| formula | space group | functional | spin Hall conductivity in r2SCAN [ħ/e S/cm] | spin Hall conductivity in r2SCAN with the spin along its own flow [ħ/e S/cm] |
|---|---|---|---|---|
| CaGeN | P4/nmm | r2SCAN, intrinsic part, bands filled at 300 K | 51 | 81 |